{"formula": "BaLaHOF2", "sg": "R-3m", "xc": "HSE06", "computed smallest direct band-gap energy E_g,dir [eV]": 5.24, "computed band gap including spin-orbit coupling [eV]": 4.92}